Simulation summary

ZrRh₃C [Pm3̄m, No. 221]; DFT (PBE); magnetization M: 0.00 Bohr magnetons per atom
ScNi4Au [F-43m]; DFT (r2SCAN); minimum principal-axis plasma energy ħω_p,min: 3.35 eV; solar-weighted absorptance of a planar surface: 36 %; localised surface plasmon Q factor (−ε1/ε2) for 633 nm light: 0.63; reflectance (633 nm): 69 %; luminous transmittance in daylight (10 nm film): 26 %
BaCdO₂ [Pnma, No. 62]; DFT (r2SCAN); theoretical bandgap: 1.47 eV
K₂PbH₂S₃ [P1, No. 1]; DFT (r2SCAN); r2SCAN high-frequency relative permittivity: 4.25
Li2MgSn2 [I4mm]; a learned potential, on a structure that the potential relaxed and DFT didn't; MLIP-relaxed volume (no DFT relaxation): 20.68 A^3/atom; energy of formation ΔEf from a machine-learned interatomic potential at the geometry optimized with that potential rather than DFT: -0.263 eV atom⁻¹; MLP-predicted formation energy with respect to competing phases for a structure relaxed by the MLP only, without DFT: 92 meV atom⁻¹
RhIrS₃ [R3̄, No. 148]; DFT (r2SCAN); mass density: 7.93 g/cc; signed distance to the hull of all other phases (positive above): -6 meV atom⁻¹; crystal binding energy relative to isolated atoms: 4.86 eV atom⁻¹
SrPdP [P6₃/mmc, No. 194]; r2SCAN+rVV10, from the optical spectrum; intraband plasma energy ħω_p: 4.85 eV
Sr₆GaGe [P6̄, No. 174]; isotropic Eliashberg theory in PBEsol; isotropic Eliashberg Tc: 0.0 K
CaTa₂O₆ (calcium metatantalate) [P3̄, No. 147]; DFT (r2SCAN); signed distance to the hull of all other phases (positive above): 46 meV atom⁻¹
CaNiZnGe₂ [I4̄m2, No. 119]; DFT (r2SCAN); magnetization M: 0.00 Bohr magnetons per atom
Li₂BeO₂ [P3̄m1, No. 164], gap: HSE06, wavelength: 589, thickness: 500; r2SCAN+rVV10 with independent particles and HSE06's gap, at 589 nm; refractive index n at 589 nm (below the direct band gap): 1.75; birefringence Δn at 589 nm for a photon energy below the direct gap: 0.030
AlWO₄ [C2/m, No. 12]; r2SCAN+U; formation energy: -2.67 eV atom⁻¹
SrPdGa₃ [Cmcm, No. 63]; DFT (r2SCAN); solar-weighted absorptance of a planar surface: 38 %; localised surface plasmon Q factor (−ε1/ε2) for 800 nm light: 0.27; reflectance (800 nm): 64 %; luminous transmittance in daylight (10 nm film): 27 %; reflectance contrast between polarisations at 800 nm: 3 points
Y₂O₂(CO₃) (yttrium oxycarbonate) [Cmcm, No. 63]; hybrid DFT (HSE06); static dielectric constant κ: 12.2
Y2Mo3Sn4 [P21/c]; DFT (r2SCAN); solar-weighted absorptance of a planar surface: 49 %; localised surface plasmon Q factor (−ε1/ε2) for 250 nm light: 0.00; reflectance (250 nm): 41 %; luminous transmittance in daylight (10 nm film): 24 %; reflectance contrast between polarisations at 250 nm: 2 points; intermediate principal plasma energy normalized to the largest: 0.93
PaRh₂P₂ [P3̄m1, No. 164]; DFT (r2SCAN); magnetization M: 0.00 Bohr magnetons per atom
AgInP2Se6 [R3]; hybrid DFT (HSE06); theoretical bandgap: 1.60 eV
PaVB₂ [Pnma, No. 62]; DFT (r2SCAN); V/N: 12.5 A^3/atom
Sb2TeCl [R-3m]; r2SCAN+rVV10; formation energy: -0.39 eV atom⁻¹
GaAlN2H4 [P3m1]; r2SCAN+D4; V/N: 9.9 A^3/atom
CdGaPS [Cc, No. 9]; a calculation of effective masses (r2SCAN on HSE06's structure, without spin-orbit coupling); hole effective mass in the lightest direction: 0.39 m₀; hole effective mass in the heaviest direction: 2.19 m₀; splitting between the top two valence bands at the VBM: 0.12 eV; smallest vertical gap to the next band up among states near the conduction band edge: 0.98 eV; closest approach in energy of the top valence band to the next lower band around the VBM: 0.05 eV; larger of the average electron and hole effective masses in r2SCAN: 0.79 m₀
SnClF [P4/nmm]; DFT (PBEsol); formation energy: -1.65 eV atom⁻¹
TaV₂Os [Fm3̄m, No. 225]; anisotropic Eliashberg theory in PBEsol; critical temperature within the anisotropic Migdal–Eliashberg formalism: 0.0 K
ThZrCl₈ [C2, No. 5]; r2SCAN+rVV10; magnetization M: 0.00 Bohr magnetons per atom
Rh₃Ga₂Pb [P6/mmm, No. 191]; r2SCAN+rVV10; degree of current spin polarization (negative when minority-spin dominated): 0.0 %; rms group velocity of electrons at the Fermi energy: 6.68 10⁵ m/s; lowest intraband plasma frequency over all polarization directions: 2.53 eV; resistivity–mean free path product: 23.7 10⁻¹⁶ Ω m²; (ρλ)_min (best transport axis): 12.0 10⁻¹⁶ Ω m²; ρλ along the worst axis: 46.3 10⁻¹⁶ Ω m²
CsRu₂As₂ [I4/mmm, No. 139]; r2SCAN, for the best-conducting or the mean polarisation; lowest plasmon energy ħω_p (highest-conductivity or averaged polarization): 13.81 eV
TaC (tantalum carbide) [P6₃/mmc, No. 194]; DFT (r2SCAN); formation energy: -0.64 eV atom⁻¹ [observed: TaC (NaCl type, Fm-3m): formation enthalpy -34.2 kcal/mol (298 K)]
TeCl4F2 [I4/m]; r2SCAN+D4; mass density: 2.97 g/cc; signed distance to the hull of all other phases (positive above): 28 meV atom⁻¹
Rh₂GeAs [Pmn2₁, No. 31]; DFT (r2SCAN); theoretical bandgap: 0.00 eV
TaO2I [Cmcm]; r2SCAN+rVV10; formation energy: -2.37 eV atom⁻¹
CsPt₂Se₃ [R3̄m, No. 166]; r2SCAN+rVV10; mass density: 7.55 g/cc; signed distance to the hull of all other phases (positive above): -33 meV atom⁻¹; crystal binding energy relative to isolated atoms: 4.28 eV atom⁻¹
NaTl(IO₃)₂ [R3, No. 146]; DFT (r2SCAN); formation energy: -0.74 eV atom⁻¹